According to DFT-PBEsol, wurtzite AlN co-doped with Sr (12.5% of cation sites) and Si (12.5% of cation sites) (fully relaxed, single Al36Sr6Si6N48 SQS, single domain) (remark: the same calculation in r2SCAN+rVV10 missed its lab check) has a piezoelectric charge constant d33 of 5.4 pm/V, a piezoelectric charge constant d31 of -2.4 pm/V, a piezoelectric charge constant d15 of -4.7 pm/V and a d33,f (clamped film, along c) of 3.86 pm/V. At the DFT (LDA) level, wurtzite GaN doped with Zn on 12.5% of cation sites and charge-compensated by vacancies on 4.17% of the N sites (fully relaxed, single Ga42Zn6N46 SQS, single domain) (remark: the same calculation in r2SCAN+rVV10 missed its lab check) shows a piezoelectric charge constant d33 of 3.2 pm/V, a piezoelectric charge constant d31 of -1.8 pm/V, a piezoelectric charge constant d15 of -4.0 pm/V and a d33,f (clamped film, along c) of 2.30 pm/V. At the DFT-PBEsol level, polar orthorhombic (Pca21) Hf0.5Zr0.5O2 with Al on 12.5% of the cation sites, Ge on 6.25% of the cation sites and compensating vacancies on 3.12% of the O sites (stress-free, one quasi-random Hf13Zr13Al4Ge2O62 cell, single domain, axis 1 the long one and 3 along the polarization as counted from fluorite) (remark: not checked against measurements; the polar phase is strongly distorted) shows a piezoelectric charge constant d33 of -3.8 pm/V, a piezoelectric charge constant d31 of -6.0 pm/V, a piezoelectric charge constant d32 of -1.1 pm/V, a piezoelectric charge constant d15 of -7.7 pm/V, a piezoelectric charge constant d24 of 4.5 pm/V and a d33,f (clamped film, along c) of -5.54 pm/V. At the hybrid DFT (HSE06) level, wurtzite-structure Al0.67Sc0.33N with 18.8% cation-site occupancy by silicon and 6.25% charge-compensating metal-site vacancies (fully relaxed, single Al20Sc16Si9N48 SQS, single domain) (remark: the same calculation in r2SCAN+rVV10 missed its lab check) shows a piezoelectric charge constant d33 of 23.9 pm/V, a piezoelectric charge constant d31 of -8.0 pm/V, a piezoelectric charge constant d15 of -1.7 pm/V and a d33,f (clamped film, along c) of 13.85 pm/V. At the DFT-PBEsol level, polar Pca2₁ HfO2 containing B on 12.5% of cation sites together with compensating O-site vacancies on 3.12% of O sites (fully relaxed, one Hf28B4O62 special quasirandom structure (SQS), single-domain, x_1 along the long axis and x_3 along P, with P referenced to fluorite) (remark: not checked against measurements) shows a piezoelectric charge constant d33 of -1.3 pm/V, a piezoelectric charge constant d31 of -3.4 pm/V, a piezoelectric charge constant d32 of -1.1 pm/V, a piezoelectric charge constant d15 of -4.1 pm/V, a piezoelectric charge constant d24 of 4.2 pm/V and a d33,f (clamped film, along c) of -2.58 pm/V. At the r2SCAN+rVV10 level, wurtzite GaN co-doped with Be (12.5% of cation sites) and Ti (12.5% of cation sites) (fully relaxed, single Ga36Be6Ti6N48 SQS, single domain) (remark: this method missed its lab check) shows a piezoelectric charge constant d33 of 4.4 pm/V, a piezoelectric charge constant d31 of -1.8 pm/V, a piezoelectric charge constant d15 of -2.1 pm/V and a d33,f (clamped film, along c) of 3.18 pm/V. At the hybrid DFT (HSE06) level, polar Pca2₁ Hf0.5Zr0.5O2 containing Co on 3.12% of cation sites together with compensating O-site vacancies on 1.56% of O sites (fully relaxed, one Zr16Hf15CoO63 special quasirandom structure (SQS), single-domain, x_1 along the long axis and x_3 along P, with P referenced to fluorite) (remark: not checked against measurements) shows a piezoelectric charge constant d33 of -1.3 pm/V, a piezoelectric charge constant d31 of -4.0 pm/V, a piezoelectric charge constant d32 of -2.2 pm/V, a piezoelectric charge constant d15 of -3.9 pm/V, a piezoelectric charge constant d24 of 6.5 pm/V and a d33,f (clamped film, along c) of -3.05 pm/V. According to r2SCAN+rVV10, polar orthorhombic (Pca21) ZrO2 with N on 3.12% of the anion sites and F on 3.12% of the anion sites (fully relaxed Zr32O60N2F2 supercell, single-domain, x_1 along the long axis and x_3 along P, with P referenced to fluorite) (remark: not checked against measurements) has a piezoelectric charge constant d33 of -1.8 pm/V, a piezoelectric charge constant d31 of -2.4 pm/V, a piezoelectric charge constant d32 of -3.0 pm/V, a piezoelectric charge constant d15 of -2.9 pm/V, a piezoelectric charge constant d24 of 7.8 pm/V and a d33,f (clamped film, along c) of -3.48 pm/V. At the DFT (r2SCAN) level, Y-substituted wurtzite GaN (16.7% cation-site substitution) (fully relaxed, single Ga40Y8N48 SQS, single domain) (remark: the same calculation in r2SCAN+rVV10 missed its lab check) shows a piezoelectric charge constant d33 of 7.2 pm/V, a piezoelectric charge constant d31 of -3.2 pm/V, a piezoelectric charge constant d15 of -4.3 pm/V and a d33,f (clamped film, along c) of 4.60 pm/V. At the DFT (LDA) level, wurtzite GaN co-doped with Li (4.17% of cation sites) and Zr (8.33% of cation sites) (fully relaxed, single Ga42Zr4Li2N48 SQS, single domain) (remark: the same calculation in r2SCAN+rVV10 missed its lab check) shows a piezoelectric charge constant d33 of 5.0 pm/V, a piezoelectric charge constant d31 of -2.3 pm/V, a piezoelectric charge constant d15 of -3.9 pm/V and a d33,f (clamped film, along c) of 3.45 pm/V. According to hybrid DFT (HSE06), the polar Pca2₁ phase of ZrO2 with 3.12 cat.% Mg and 3.12 cat.% Mo (fully relaxed, one Zr30MgMoO64 special quasirandom structure (SQS), single-domain, x_1 along the long axis and x_3 along P, with P referenced to fluorite) (remark: not checked against measurements) has a piezoelectric charge constant d33 of -2.4 pm/V, a piezoelectric charge constant d31 of -10.0 pm/V, a piezoelectric charge constant d32 of -2.4 pm/V, a piezoelectric charge constant d15 of -8.2 pm/V, a piezoelectric charge constant d24 of 6.5 pm/V and a d33,f (clamped film, along c) of -4.84 pm/V. At the DFT (LDA) level, wurtzite ZnO with Mg on 16.7% of the cation sites (stress-free, one quasi-random Zn40Mg8O48 cell, single domain) (remark: the same calculation in r2SCAN+rVV10 missed its lab check) shows a piezoelectric charge constant d33 of 12.8 pm/V, a piezoelectric charge constant d31 of -6.3 pm/V, a piezoelectric charge constant d15 of -13.1 pm/V and a d33,f (clamped film, along c) of 6.13 pm/V.